First-principles data

When Si-terminated Mo3Si(110) with H at the transition state for inward diffusion (hydrogen coverage 1.5 nm⁻², connecting the most favorable sites at most 2.15 Å and 2.15–4.3 Å beneath the surface) is calculated with rev-vdW-DF2, the maximum host-atom displacement Δr_max is 0.22 Å and the host-lattice strain energy is 0.32 eV.
We ran rev-vdW-DF2 on atomic O on the Cu(100) surface (1.7 O atoms/nm², most stable site) and found that its maximum host-atom displacement Δr_max is 0.10 Å and its host-lattice strain energy is 0.10 eV.